formula & case & method & remark & result \\
\hline
wurtzite AlN with 50% Sc on the cation sublattice & (0001) film at +1% biaxial strain, one quasi-random Al24Sc24N48 cell & r2SCAN+rVV10 & - & effective coordination of Al atoms 3.9; average length of bonds to Al 1.920 Å; effective coordination of Sc atoms 4.3; average length of bonds to Sc 2.113 Å; effective coordination of N atoms 3.9; average length of bonds to N 1.996 Å \\
Li and V co-doped wurtzite AlN (8.33% and 8.33% of cation sites, respectively) & stress-free, one quasi-random Al40Li4V4N48 cell & r2SCAN+rVV10 & only r2SCAN+rVV10 found the lowest electronic state & effective coordination of Al atoms 3.8; average length of bonds to Al 1.880 Å; effective coordination of Li atoms 3.8; average length of bonds to Li 2.027 Å; effective coordination of V atoms 3.8; average length of bonds to V 1.832 Å \\
AlN, layered hexagonal, buckling suppressed by constraint, Cr dopant on 41.7% of cation sites & stress-free, one quasi-random Al28Cr20N48 cell & r2SCAN+rVV10 & an electronic state is unsure & effective coordination of Al atoms 4.8; average length of bonds to Al 1.955 Å; effective coordination of Cr atoms 4.9; average length of bonds to Cr 2.012 Å; effective coordination of N atoms 4.8; average length of bonds to N 1.977 Å \\
wurtzite Al0.67Sc0.33N with 2.08% Lu on the cation sublattice & stress-free, one quasi-random Al31Sc16LuN48 cell & r2SCAN+rVV10 & - & effective coordination of Al atoms 4.0; average length of bonds to Al 1.909 Å; effective coordination of Sc atoms 4.0; average length of bonds to Sc 2.075 Å; effective coordination of Lu atoms 4.0; average length of bonds to Lu 2.137 Å \\
wurtzite Al0.75Sc0.25N with 16.7% Ga on the cation sublattice & (0001) film at +3% biaxial strain, one quasi-random Al28Sc12Ga8N48 cell & r2SCAN+rVV10 & - & effective coordination of Al atoms 4.0; average length of bonds to Al 1.924 Å; effective coordination of Ga atoms 4.0; average length of bonds to Ga 1.978 Å; effective coordination of Sc atoms 4.1; average length of bonds to Sc 2.108 Å \\
AlN in the NaCl (B1) structure containing 25% zinc and 25% silicon on the metal sites & stress-free, one quasi-random Al24Zn12Si12N48 cell & r2SCAN+rVV10 & - & effective coordination of Al atoms 5.8; average length of bonds to Al 2.024 Å; effective coordination of Si atoms 5.5; average length of bonds to Si 1.913 Å; effective coordination of Zn atoms 5.8; average length of bonds to Zn 2.133 Å \\
zinc-blende AlN co-doped with 8.33% Hf on the cation sublattice and 8.33% C on the anion sublattice & stress-free, one quasi-random Al44Hf4C4N44 cell & r2SCAN+rVV10 & - & effective coordination of Al atoms 4.0; average length of bonds to Al 1.906 Å; effective coordination of Hf atoms 4.0; average length of bonds to Hf 2.060 Å; effective coordination of N atoms 4.0; average length of bonds to N 1.909 Å \\
wurtzite Al0.67Sc0.33N with 8.33% Y on the cation sublattice & (0001) film at -1% biaxial strain, one quasi-random Al28Sc16Y4N48 cell & r2SCAN+rVV10 & - & effective coordination of Al atoms 4.0; average length of bonds to Al 1.909 Å; effective coordination of Sc atoms 4.0; average length of bonds to Sc 2.079 Å; effective coordination of Y atoms 4.1; average length of bonds to Y 2.206 Å \\